{"formula": "Y3Al5O12 garnet", "case": "gold incorporated on the aluminum sublattice, on the 24d site with 4 O neighbours at a mean 1.77 Å", "xc": "r²SCAN with HSE06 band edges", "remark": "spin-orbit coupling matters here, and is left out; less sure for a partly filled d or f shell; the host's gap may be too narrow", "(1+/0) charge transition level above the VBM [eV]": 1.64, "(1+/0) charge transition level below the CBM [eV]": 4.61, "(0/1−) charge transition level above the VBM [eV]": 2.97, "(0/1−) charge transition level below the CBM [eV]": 3.29, "(1−/2−) charge transition level above the VBM [eV]": 3.62, "(1−/2−) charge transition level below the CBM [eV]": 2.63}
{"formula": "Si diffusion along the Σ19 (331)[1-10] symmetric tilt grain boundary in fcc Al", "xc": "DFT (PBEsol)", "remark": "the same calculation in r2SCAN missed its lab check", "migration energy of the Si–vacancy pair on Al sites along [1-10] [eV]": 0.56, "migration energy of the Si–vacancy pair on Al sites along [11-6] [eV]": 0.94, "Si interstitial(cy) migration barrier along [1-10] [eV]": 0.24, "Si interstitial(cy) migration barrier along [11-6] [eV]": 0.92}
{"formula": "VC", "sg": "Fm-3m", "case": "F migration by the interstitial mechanism, at rest F takes a site of C and pushes that atom out", "xc": "r²SCAN + harmonic transition-state theory", "remark": "not checked against measurements; run without spin, though r2SCAN would give the crystal moments; the small cell strains the saddle, raising its energy; a lower path may have been missed; most of the impurity would be trapped at vacancies, so a measured diffusivity would be lower", "log₁₀ D (D in m²/s) at 100 °C": -60.7, "log₁₀ D (D in m²/s) at 400 °C": -36.4, "log₁₀ D (D in m²/s) at 800 °C": -25.2, "diffusion activation energy Q (from the slope of the Arrhenius plot at 400 °C) [eV]": 4.03, "common logarithm of the diffusion frequency factor D₀ in m²/s at 400 °C": -6.2}
{"formula": "Rh", "sg": "Fm-3m, no. 225", "case": "vacancy-mediated potassium diffusion, on Rh's site, paired with a vacancy of Rh", "xc": "PBEsol on r²SCAN geometries", "remark": "the same calculation in r2SCAN missed its lab check on differences between solutes", "intrinsic diffusion activation energy (equilibrium vacancies) [eV]": 3.35, "diffusion activation energy at constant vacancy concentration [eV]": 1.18}
{"formula": "initial intermediate of water attack on the Si-Ge bond in Si(OH)F2-GeH3, a cluster model for SiGe, in aqueous solution", "case": "3 further explicit waters, in pure water, associative path; at this point: adduct", "xc": "ωB97M-V/SMD//B3LYP-D4", "bond order (Wiberg) of the Si–Ge linkage to the departing fragment": 0.87, "central Si atomic charge (IAO) [e]": 1.62, "IAO-derived partial atomic charge on the Ge being displaced [e]": 0.12}
{"formula": "amorphous indium gallium oxide with an atomic In:Ga ratio of 3:1", "case": "O atom (neighbours Ga at 1.93 Å (which has 4 O), In at 2.11 Å (5 O), In at 2.21 Å (6 O), In at 2.24 Å (6 O)), defect-free, quenched sample 5, 1 eV broadening, energy scale calibrated to ZnO's measured peak", "xc": "r²SCAN with half a core hole", "remark": "not checked against measurements; a learned potential made the glass", "cross section at the 1st of 2 maxima in the O K-edge NEXAFS spectrum [Mb]": 1.15, "O K-edge XAS intensity at the top of peak 2 of 2 (as a cross section) [Mb]": 1.13}
{"formula": "amorphous InGaZnO4", "case": "Zn atom (bonded to 3 O; 3.16 Å from the defect) at an O vacancy with one H 3.5 Å away (charge -1; as H on metal; the missing O was bonded to 3 In and 1 Zn; the metals nearest to the vacant site are Zn at 1.5 Å, Zn at 1.7 Å, Zn at 1.8 Å, Zn at 2.4 Å and Zn at 3.2 Å)", "xc": "r2SCAN meta-GGA", "remark": "not checked against measurements; a learned potential made the glass; metals trap two of the electrons, and in HSE06 such forms are almost never as stable as charge +1; includes a lasting rearrangement of the glass; without the cell's charged background, about 0.2 eV higher per unit of positive charge; with the core hole its sign may differ", "Zn 1s binding energy shift without final-state effects, relative to the Zn average in the defect-free film [eV]": 0.98, "initial-state Zn 1s core-level binding energy shift relative to the same atom in the defect-free structure [eV]": 0.08}
{"formula": "a single Ni adatom at a B step (with a triangular microfacet) of Mg(0001)", "xc": "r²SCAN+rVV10", "remark": "the adatom is metastable, as it's lower once it enters or rearranges the surface", "closest Mg contact distance at the base of the step [Å]": 2.37, "absolute value of the Hirshfeld magnetic moment at the step's foot [Bohr magnetons]": 0.00}
{"formula": "cubic SrTiO3", "sg": "Pm-3m, no. 221", "case": "beryllium incorporated on the titanium sublattice, in the growth that favours it most, with chemical potentials relative to the elements of -4.85 eV for Be and -8.87 eV for Ti", "xc": "r²SCAN with HSE06 band edges", "remark": "not checked against measurements", "formation energy at the VBM for charge state +2 [eV]": 1.04, "formation energy at the VBM for charge state +1 [eV]": 2.05, "formation energy at the VBM for charge state 0 [eV]": 3.14, "formation energy at the VBM for charge state -2 [eV]": 5.02, "formation energy (EF = Eg/2) [eV]": 1.69}
{"formula": "WC", "sg": "P-6m2, no. 187", "case": "vacancy-mediated palladium diffusion, on W's site, paired with a vacancy of W, rich limits set by the pure elements or spontaneous vacancies, ignoring other compounds", "xc": "optB86b-vdW on r²SCAN geometries", "remark": "the same calculation in r2SCAN missed its lab check; diffusion in real samples may be far faster", "activation energy of diffusion with equilibrium vacancies, W-rich [eV]": 9.57, "activation energy of diffusion with equilibrium vacancies, C-rich [eV]": 9.08}
{"formula": "aqueous MoO2(OH)-OMoO2OH + F⁻ reaction (Mo–O cleavage, MoO3 cluster model)", "case": "1 further explicit water, etchant at 1 mol/L, a path on which the metal first binds the new group", "xc": "ωB97M-V/SMD//B3LYP-D4", "remark": "this method missed its lab check; the metal has fewer neighbors than in many solids, so may react far more easily than its film; the metal may hold too few waters; with so few waters the barrier may be far off; ωB97M-V's barriers on metals are below measured ones; forms with a further bridge, which can be much lower, were left out", "Gibbs free energy barrier at 25 °C (largest rise from the reactants or any preceding minimum) [kJ mol⁻¹]": 40.0, "log10 of the per-bond transition state theory rate in s⁻¹ at 25 °C in 1 M etchant": 5.8}
{"formula": "ZrSe2 under ZrSSe (Se-Zr-S from the bottom), AbC AcB-stacked bilayer", "case": "sites lettered from the bottom, anions in capitals, strained to a common lattice", "xc": "rev-vdW-DF2", "remark": "not checked against measurements", "electrostatic potential difference (vacuum above minus vacuum below) [mV]": 140.2, "interlayer C-mode frequency (rigid-layer approximation) [cm⁻¹]": 15.0, "interlayer breathing mode frequency in the rigid-layer approximation [cm⁻¹]": 34.2}